DFT results

crystal	case	functional	remark	result
ZnTe:Sb (F-43m, N_Sb = 2.8×10²⁰ cm⁻³, 1.56% of Te sites)	neutral dopants in a periodic supercell, lattice constants fixed at the undoped r2SCAN+rVV10 values, without SOC	r2SCAN	not checked against measurements	spectral weight kept by the unfolded band (at the Fermi surface) 70 %; share of the band on Sb (at the Fermi surface) 13 %; share of the band on the replaced atom before doping (at the Fermi surface) 1.3 %
wurtzite CdSe (P63mc) with Ga on 6.25% of the Cd sites (1.1×10²¹ cm⁻³)	periodic array of neutral dopants, at the undoped r2SCAN+rVV10 lattice, no spin-orbit coupling	r2SCAN	not checked against measurements	spectral weight kept by the unfolded band (at the Fermi surface) 55 %; share of the band on Ga (at the Fermi surface) 24 %; share of the band on the replaced atom before doping (at the Fermi surface) 2.9 %
InAlP2 (P-4m2) with Cd on 3.12% of the In sites (3.4×10²⁰ cm⁻³)	ordered alloy, periodic array of neutral dopants, at the undoped r2SCAN lattice, no spin-orbit coupling	TASK on r2SCAN geometries	not checked against measurements	spectral weight kept by the unfolded band (at the Fermi surface) 68 %; share of the band on Cd (at the Fermi surface) 5.2 %; share of the band on the replaced atom before doping (at the Fermi surface) 0.5 %
Fd-3m Ge_(1−x)Mg_x with x = 1.56% (6.8×10²⁰ substitutional Mg atoms per cm³)	non-SOC calculation, ordered array of neutral impurities, host at its undoped r2SCAN lattice constants, conduction band edge defined at L	r2SCAN	not checked against measurements; the band is ill-defined at some k-points	spectral weight kept by the unfolded band (at the Fermi surface) 61 %; share of the band on Mg (at the Fermi surface) 2.5 %; share of the band on the replaced atom before doping (at the Fermi surface) 1.6 %
AlAs (F-43m) with 6.25% of the As atoms replaced by Ge (1.4×10²¹ cm⁻³)	neutral dopants in a periodic supercell, undoped r2SCAN lattice parameters, without SOC	LAK on r2SCAN geometries	not checked against measurements	spectral weight kept by the unfolded band (at the Fermi surface) 60 %; share of the band on Ge (at the Fermi surface) 22 %; share of the band on the replaced atom before doping (at the Fermi surface) 5.1 %
SiGe:Zn (F-43m, N_Zn = 7.3×10²⁰ cm⁻³, 3.12% of Ge sites)	ordered alloy, periodically repeated neutral dopants, lattice constants fixed at the undoped r2SCAN values, no SOC	TASK on r2SCAN geometries	not checked against measurements	spectral weight kept by the unfolded band (at the Fermi surface) 63 %; share of the band on Zn (at the Fermi surface) 11 %; share of the band on the replaced atom before doping (at the Fermi surface) 1.9 %